Compound, Space group, Case, Theory, Remark, Result
ordered Cd₀.₆Zn₀.₄S, C2, "P substitutional on S (site 2 of 3), 10% P-doped", GGA-PBEsol, doubtful, total magnetic moment per cell 0.122 Bohr magnetons; largest on-site spin moment 0.029 Bohr magnetons
Ge1 Nb1 Pt1, P-6m2, "(11-20) facet, 10.8 Å thick film", r²SCAN, -, surface energy per unit area 1.63 J/m^2
Au1 V2, C2/m, -, MACE-MPA-0 (machine-learned potential), -, B_0 146 GPa
LuPtAl, Pnma, -, r²SCAN, -, lattice constant a 6.732 Å; length of lattice vector b 4.352 Å; unit-cell parameter c 7.663 Å
ordered Ga₀.₇₅Al₀.₂₅P₀.₇₅Sb₀.₂₅, Pmm2, "neutral Ga monovacancy (site 1 of 3), 32-atom cell, chemical potentials of the pure elements", GGA-PBEsol, doubtful, E_f 2.09 eV
Ag3 P1 Se4, Pmn2₁, "(100) facet, 15.7 Å thick film", rVV10, -, ionization potential (IP) 5.39 eV
VOCl (vanadium oxymonochloride), Pmmn, -, r2SCAN+rVV10, -, total magnetic moment per atom 0.67 μB/atom
Al1 Ga1 Pd1 Ru1, Pmmm, "Zn substitutional on Ga, 1 out of 8", r2SCAN+SOC, -, density of states within about 0.4 eV of the Fermi energy 0.245 states/eV per atom